{"compound": "AlB5N3P3", "space_group": "#38", "method": "WC", "remark": "doubtful", "electronic DOS in a window of about ±0.4 eV centered on the Fermi energy [states/eV per atom]": 0.135}
{"compound": "Ba2ZrTiSe6", "space_group": "Pmm2", "method": "r²SCAN", "remark": "doubtful", "electronic DOS in a window of about ±0.2 eV centered on the Fermi energy [states/eV per atom]": 0.060}